Computed values

compound  space group  theory  result  lab value
trifluorosulfonium tetrafluoroborate ((SF₃)(BF₄))  I23  r2SCAN+rVV10  calculated density 1.30 g/cm³; energy relative to competing phases 33 meV/atom; cohesive energy (E_coh) 4.05 eV atom⁻¹  -
Tb₃HfS₆  Pnnm  r2SCAN+rVV10  calculated density 6.80 g/cm³; energy relative to competing phases 4 meV/atom; total DOS at the Fermi energy 0.20 per eV per atom  -
B1 rubidium fluoride  -  r2SCAN  calculated density 3.88 g/cm³; cohesive energy (E_coh) 3.68 eV atom⁻¹  density = 3.86 g/cm³ (halite type), cohesive energy = 717 kJ/mol (heats of formation)
Cs₆TaVTe₈  Pmn2₁  r2SCAN+rVV10  calculated density 4.74 g/cm³; energy relative to competing phases 1 meV/atom; cohesive energy (E_coh) 3.39 eV atom⁻¹  -
ScBO3  R32  r2SCAN  calculated density 3.42 g/cm³; energy relative to competing phases 18 meV/atom; cohesive energy (E_coh) 7.00 eV atom⁻¹  ScBO3 (calcite type, R-3c): density = 3.45 g/cm³
MoSiP₄  R3m  r2SCAN  calculated density 4.09 g/cm³; energy relative to competing phases 138 meV/atom; cohesive energy (E_coh) 4.20 eV atom⁻¹  -
Cs₃LiZnSe₂I₂  I4̄m2  r2SCAN  calculated density 4.61 g/cm³; energy relative to competing phases 19 meV/atom; cohesive energy (E_coh) 2.89 eV atom⁻¹  -
Ba₇HfTi₆O₂₁  R3  r2SCAN  calculated density 6.33 g/cm³; energy relative to competing phases 4 meV/atom; cohesive energy (E_coh) 6.54 eV atom⁻¹  -